Calculated properties

When an O atom (bonded to 3 In and 1 Zn; 3.84 Å from the defect) at interstitial H (charge -1; as H on metal; nearest metals In at 1.8 Å, Zn at 2.1 Å, In at 2.6 Å, Zn at 2.8 Å and In at 3.0 Å) in amorphous InGaZnO_x (In/Ga/Zn molar ratio 4/1/1) is calculated with LAK on r²SCAN geometries (remark: such values missed their lab check; a learned potential made the glass; usually not the lowest form at this charge), the ¹⁷O quadrupole coupling C_Q (eQV_zz/h) is -1.88 MHz.

We ran HSE06 on an N vacancy near the interface of SiO2 on the polar faces of GaN (1.3 Å into the GaN from interface 1, the Ga face, (0001), of GaN against SiO2, at a site bonded to 4 Ga) (remark: one site in one model; the defect moves or rebonds away from this site; includes a wider rearrangement of the stack; this method missed its lab check) and found that its +1/0 trap level above the GaN valence band edge is 2.79 eV, its E$_{C}$ − E$_{t}$ (+1/0, GaN) is 0.42 eV, its (+1/0) charge transition level above the VBM of amorphous SiO$_{2}$ is 3.82 eV, its E$_{C}$ − E$_{t}$ (+1/0, a-SiO$_{2}$) is 3.65 eV, its 0/-1 trap level above the GaN valence band edge is 3.03 eV and its E$_{C}$ − E$_{t}$ (0/-1, GaN) is 0.18 eV.